Calculated properties

1. CdI2-type HfTe₂: rev-vdW-DF2 density of electronic states g(E) within roughly 0.4 eV on either side of the Fermi level 0.253 states/eV per atom
2. Zr₃Co₂Ga₄ (P6̄, no. 174): mBEEF density of electronic states g(E) within roughly 0.4 eV on either side of the Fermi level 0.517 states/eV per atom
3. Ti₂NiZn₅ (I4/mmm, no. 139): optB86b-vdW density of electronic states g(E) within roughly 0.4 eV on either side of the Fermi level 0.659 states/eV per atom
4. Zr₈C₅N₃ (R3̄m, no. 166): WC density of electronic states g(E) within roughly 0.4 eV on either side of the Fermi level 0.246 states/eV per atom
5. Nb₂PtSi₂ (C2/m, no. 12): OFR2 (remark: doubtful: the average over energy may be far from the value at the Fermi level itself, and can even change the other way) density of electronic states g(E) within roughly 0.4 eV on either side of the Fermi level 0.405 states/eV per atom
6. Y₆ZnSe₅ (C2/m, no. 12), neutral Y vacancy defect (site 1 of 2), 36-atom host supercell: EV93 density of electronic states g(E) within roughly 0.4 eV on either side of the Fermi level 0.382 states/eV per atom
7. SrPt₃Al₂ (P6/mmm, no. 191), substitutional Sn impurity at the Al site, site fraction 1/12: mBEEF density of electronic states g(E) within roughly 0.4 eV on either side of the Fermi level 0.285 states/eV per atom
8. Zr₂N₂Te (P3̄m1, no. 164), neutral N vacancy defect, 30-atom host supercell: r2SCAN density of electronic states g(E) within roughly 0.4 eV on either side of the Fermi level 0.185 states/eV per atom
9. Y₃SnTe₂ (C2/c, no. 15), substitutional Se impurity at the Te site (site 2 of 2), site fraction 1/12: GAM density of electronic states g(E) within roughly 0.4 eV on either side of the Fermi level 0.338 states/eV per atom
10. Sr₂Ca₆RhAg (Fm3̄m, no. 225), substitutional Ba impurity at the Sr site, site fraction 1/8: r2SCAN density of electronic states g(E) within roughly 0.4 eV on either side of the Fermi level 0.766 states/eV per atom
11. PtV2Te6, sheet: TM density of electronic states g(E) within roughly 0.4 eV on either side of the Fermi level 0.507 states/eV per atom, degree of spin polarisation around E_F 40.16 %, maximum site-projected spin moment 1.426 μ_B
12. TiNbMnRu (P4mm, no. 99): BEEF-vdW density of electronic states g(E) within roughly 0.4 eV on either side of the Fermi level 0.415 states/eV per atom
13. IrRhNiAl₃ (P3m1, no. 156): HISS density of electronic states g(E) within roughly 0.4 eV on either side of the Fermi level 0.369 states/eV per atom
14. Nb3Si2 (P4/mbm), Bi substituting for Si, 1 in 12: r2SCAN density of electronic states g(E) within roughly 0.4 eV on either side of the Fermi level 0.556 states/eV per atom
15. Zr₆Ni₂Si₅Ge (P1, no. 1), middle one of the dopant pairs: PBEsol density of electronic states g(E) within roughly 0.4 eV on either side of the Fermi level 0.491 states/eV per atom
16. Zn₃Al (P4/mmm, no. 123), neutral Zn antisite on the Al site, 32-atom host supercell: SOGGA density of electronic states g(E) within roughly 0.4 eV on either side of the Fermi level 0.292 states/eV per atom
17. Pt₃Ni₃Ge₄ (Amm2, no. 38), neutral Ge vacancy defect (next to 4 Ni and 4 Pt), 30-atom host supercell: HSE06 density of electronic states g(E) within roughly 0.4 eV on either side of the Fermi level 0.309 states/eV per atom
18. A15 Nb₃Al (Pm3̄n, no. 223): WC density of electronic states g(E) within roughly 0.4 eV on either side of the Fermi level 1.311 states/eV per atom
19. TaNbW6 (Cmmm), neutral W vacancy (site 1 of 3), 32-atom cell: r2SCAN density of electronic states g(E) within roughly 0.4 eV on either side of the Fermi level 0.502 states/eV per atom
20. Ta₈NiPt₃ (P422, no. 89): vdW-DF-cx density of electronic states g(E) within roughly 0.4 eV on either side of the Fermi level 0.789 states/eV per atom, alloy formation enthalpy from the I4/mcm parent compounds Ta₂Ni and Ta₂Pt -0.926 meV atom⁻¹
21. MnPt₃Al₂ (P4/mmm, no. 123): mBEEF density of electronic states g(E) within roughly 0.4 eV on either side of the Fermi level 0.308 states/eV per atom, maximum site-projected spin moment 4.150 μ_B
22. Ba3LaSn2O9 (P-3m1), neutral La-on-Ba antisite (site 2 of 2), 30-atom cell: r2SCAN+rVV10 density of electronic states g(E) within roughly 0.4 eV on either side of the Fermi level 0.572 states/eV per atom
23. YSc2Rh3 (P4/mmm): PBEsol density of electronic states g(E) within roughly 0.4 eV on either side of the Fermi level 0.453 states/eV per atom
24. Hf₂RhAl₃ (R3̄m, no. 166), neutral Al vacancy defect, 24-atom host supercell: HISS density of electronic states g(E) within roughly 0.4 eV on either side of the Fermi level 0.514 states/eV per atom